Crystal	System	Functional	Remark	Result
Ga vacancy plus added H near the amorphous SiO$_2$/amorphous InGaZnO$_4$ interface	in the amorphous InGaZnO$_4$, 2.6 Å away from interface 1	HSE06	one site in one model; includes a wider rearrangement of the stack; this method missed its lab check	+2/+1 trap level above the valence band edge of amorphous InGaZnO$_4$ 1.17 eV; 0/-2 trap level above the valence band edge of amorphous InGaZnO$_4$ 1.54 eV
V_O with added N near the a-Al$_2$O$_3$/a-InGaZnO$_4$ interface	in the amorphous InGaZnO$_4$, 0.2 Å away from interface 1	HSE06	one site in one model; one charge is only metastable; the glass itself may hold the carrier; includes a wider rearrangement of the stack; this method missed its lab check	+2/+1 trap level above the valence band edge of amorphous InGaZnO$_4$ 2.65 eV